Simulation summary

[r2SCAN+SOC] tetragonal Mg₄In₄Sn(001) surface in I4/mmm, 8.8 Å thick film: density of states within about 0.2 eV of the Fermi energy = 0.417 states/eV per atom
[r2SCAN+SOC] Sc5SeS5 in C2/m, (100) surface, 5.5 Å film: density of states within about 0.2 eV of the Fermi energy = 0.379 states/eV per atom
[DFT (PBEsol)] orthorhombic Sr₂Pd₂Ga(100) surface in Immm, 4.3 Å thick film: density of states within about 0.2 eV of the Fermi energy = 0.525 states/eV per atom
[SOGGA] cubic CaCuBi(110) surface in F4̄3m, 11.6 Å thick film: density of states within about 0.2 eV of the Fermi energy = 0.104 states/eV per atom